compound  space group  functional  density of states within about 0.2 eV of the Fermi level [states/eV per atom]
Au4Ge  I4/m  HISS+SOC  0.244